DFT results

Compound  Symmetry  Method  Remark  Result
Au3ScO6  P-1  r²SCAN + spin-orbit coupling  The undoped crystal's own electrons and holes change the coefficient by 10 μV/K or more up to 10¹⁸ per cm³ at 900 K, and the second set's often at heavier doping and lower temperature too. Those values hang on the gap, and on giving electrons and holes the same relaxation time. r2SCAN usually makes a gap too narrow. HSE06 gives these bands a gap of 2.52 eV  Seebeck coefficient at zero doping and T = 600 K -131 uV/K; Seebeck coefficient at zero doping and T = 900 K -153 uV/K
Ag2Al2SeS3  C2  DFT-r2SCAN  signs depend on the cell's orientation  piezo coefficient d14 1.8 pC/N; piezo coefficient d16 8.8 pC/N; piezo coefficient d21 5.7 pC/N; piezo coefficient d22 0.6 pC/N; piezo coefficient d23 -6.1 pC/N; piezo coefficient d25 -5.0 pC/N